Computed values

MgCdZnO3 (space group P3m1, No. 156), at p = 10 GPa / PET-MAD-S 1.6 (machine-learned potential) / volume: 12.3 Å³ per atom
BaCd2AgZn (space group Fmm2, No. 42) / MACE-MPA-0 (machine-learned potential) / volume: 26.6 Å³ per atom
Sr2ZnO3 (space group Pnma, No. 62) / DFT-r2SCAN / static dielectric constant: 13.2
Rb2Ag2SeTe (space group P-6m2) / DFT-HSE06 / volume: 32.8 Å³ per atom
Li3Tl (space group Fm-3m), +1% biaxial strain in the (111) plane, other dimensions held / PET-OMAD-S (machine-learned potential) / energy relative to the unstrained cell: 0.684 meV/atom / mean in-plane stress, positive in tension: 0.613 GPa
Ta4AuC2P (space group P-6m2, No. 187) / DFT-PBEsol / volume: 13.9 Å³ per atom
YSc2S3 (space group P-3m1) / DFT-HSE06 / lowest optical phonon at the zone centre (negative if imaginary): 133.2 cm⁻¹
BaAsH (space group R3m, No. 160) / DFT (LDA) / hole mass (harmonic mean over directions): 0.234 m_e